| Formula | Symmetry | Case | Method | Remark | Result |
|---|---|---|---|---|---|
| 2H-niobium disulfide | - | +1% uniaxial strain along [11-20] | r²SCAN+D3(BJ) | - | lowest optical phonon frequency at Γ (imaginary shown as negative) 33.85 1/cm |
| D022 TaNi3 | I4/mmm | - | DFT-PBEsol | - | lowest optical phonon frequency at Γ (imaginary shown as negative) 165.4 1/cm |
| HfNI | P4/nmm | on the lattice of ThNI | HSE06+D3(BJ) | - | lowest optical phonon frequency at Γ (imaginary shown as negative) -65.72 1/cm |
| rhombohedral InRhTe2 | R-3m | - | MACE-MPA-0 (machine-learned potential) | - | lowest optical phonon frequency at Γ (imaginary shown as negative) 10.59 1/cm |
| rhombohedral strontium hexafluoroplumbate (SrPbF6) | R-3m | - | DFT-PBEsol | - | lowest optical phonon frequency at Γ (imaginary shown as negative) -62.56 1/cm |
| trigonal Hf2NbSe2Te4 | P3m1 | +1.5% uniaxial strain along [11-20], other dimensions held | r²SCAN+D3(BJ) | - | lowest optical phonon frequency at Γ (imaginary shown as negative) 17.35 1/cm |
| tetragonal NaAgCdSnO4 | I-4 | - | DFT-r2SCAN | - | lowest optical phonon frequency at Γ (imaginary shown as negative) 42.88 1/cm |
| kotulskite (PdTe) | P63/mmc | -1.5% uniaxial strain along [0001] | DFT-r2SCAN | - | lowest optical phonon frequency at Γ (imaginary shown as negative) 68.30 1/cm |
| tetragonal Ti4Zn | I4/mmm | +1.2% biaxial strain in the (100) plane | DFT-HSE06 | - | lowest optical phonon frequency at Γ (imaginary shown as negative) 148.4 1/cm |
| rhombohedral BaPdZn2 | R-3m | +3.6% biaxial strain in the (0001) plane, other dimensions held | DFT-r2SCAN | - | lowest optical phonon frequency at Γ (imaginary shown as negative) 44.05 1/cm |
| antifluorite magnesium silicide | - | -1% uniaxial strain along [111] | DFT-r2SCAN | - | lowest optical phonon frequency at Γ (imaginary shown as negative) 267.6 1/cm |
| orthorhombic Cu2GeSTe2 | Imm2 | +1.5% uniaxial strain along [001] | DFT-r2SCAN | - | lowest optical phonon frequency at Γ (imaginary shown as negative) 54.22 1/cm |
| monoclinic ordered In0.5Ga0.5P0.25Sb0.75 | Cm | at 6 GPa | SevenNet-l3i5 (machine-learned potential) | - | lowest optical phonon frequency at Γ (imaginary shown as negative) 32.82 1/cm |
| monoclinic LiSePS | Pm | - | PET-OMAD-S (machine-learned potential) | - | lowest optical phonon frequency at Γ (imaginary shown as negative) 111.4 1/cm |
| 2H-tungsten disulfide | P6_3/mmc | +2.25% shear strain between [0001] and [1-100] | r²SCAN+D3(BJ) | - | lowest optical phonon frequency at Γ (imaginary shown as negative) 24.42 1/cm |
| monoclinic Ag2CdGeSeTe3 | Cm | - | SG4 | - | lowest optical phonon frequency at Γ (imaginary shown as negative) 22.97 1/cm |
| tetragonal Ba2Sr2As2O | I4/mmm | - | DFT-PBEsol | - | lowest optical phonon frequency at Γ (imaginary shown as negative) 56.77 1/cm |
| RuRh5 | Cmmm | - | DFT-PBEsol | - | lowest optical phonon frequency at Γ (imaginary shown as negative) 160.4 1/cm |
| orthorhombic CH3Cl | Cmc2_1 | at 6 GPa | PBEsol+D3(BJ) | - | lowest optical phonon frequency at Γ (imaginary shown as negative) 132.4 1/cm |
| tetragonal CsNaLiTaS4 | I-4 | - | DFT-r2SCAN | - | lowest optical phonon frequency at Γ (imaginary shown as negative) 54.63 1/cm; one-third of the trace of the high-frequency dielectric tensor 3.777; directionally averaged long-wavelength refractive index 1.944; double refraction (n_e − n_o) 0.039 |
| orthorhombic Cu2SiS3 | Cmc2_1 | -1% uniaxial strain along [100] | DFT-PBEsol | - | lowest optical phonon frequency at Γ (imaginary shown as negative) 68.07 1/cm; one-third of the trace of the high-frequency dielectric tensor 9.154; directionally averaged long-wavelength refractive index 3.026 |
| trigonal TiSnSSe3 | P3m1 | at 1.5 GPa | rVV10 | - | lowest optical phonon frequency at Γ (imaginary shown as negative) 29.14 1/cm |
| tetragonal ordered Sc0.2In0.8N | I-4m2 | - | PET-MAD-S 1.6 (machine-learned potential) | - | lowest optical phonon frequency at Γ (imaginary shown as negative) 78.95 1/cm |
| monoclinic indium germanate | - | - | r²SCAN+D3(BJ) | - | lowest optical phonon frequency at Γ (imaginary shown as negative) -31.54 1/cm; one-third of the trace of the high-frequency dielectric tensor 3.573; directionally averaged long-wavelength refractive index 1.890 |
| cubic CuSnBi | F-43m | at 4.5 GPa | DFT-PBEsol | - | lowest optical phonon frequency at Γ (imaginary shown as negative) 102.2 1/cm |
| rhombohedral tungsten ditelluride (WTe2) | R3m | - | DFT (LDA) | - | lowest optical phonon frequency at Γ (imaginary shown as negative) 124.2 1/cm |
| orthorhombic Ba3SiO | Imma | - | MACE-MPA-0+D3(BJ) (machine-learned potential) | - | lowest optical phonon frequency at Γ (imaginary shown as negative) -30.89 1/cm |
| rhombohedral CaPdH6 | R-3m | - | PBEsol+SOC | - | lowest optical phonon frequency at Γ (imaginary shown as negative) 108.3 1/cm |
| rhombohedral InFeB2O6 | R-3 | +2% uniaxial strain along [11-20], other dimensions held | MACE-MPA-0 (machine-learned potential) | not the ground state | lowest optical phonon frequency at Γ (imaginary shown as negative) 161.8 1/cm |
| rhombohedral ordered CdSe0.6Te0.4 | R3m | +0.75% uniaxial strain along [0001] | DFT-PBEsol | - | lowest optical phonon frequency at Γ (imaginary shown as negative) 21.01 1/cm |
| monoclinic NaTlFe2S4 | C2 | - | DFT-PBEsol | - | lowest optical phonon frequency at Γ (imaginary shown as negative) 35.13 1/cm |
| KMgCuS2 | P2/c | +3% shear strain between [001] and [010] | DFT-r2SCAN | - | lowest optical phonon frequency at Γ (imaginary shown as negative) 14.94 1/cm; one-third of the trace of the high-frequency dielectric tensor 4.011; directionally averaged long-wavelength refractive index 2.003 |